## MgSn6Ge7Te14 (space group R3), (10-14) surface
r2SCAN+rVV10 results
surface energy: 0.39 J/m²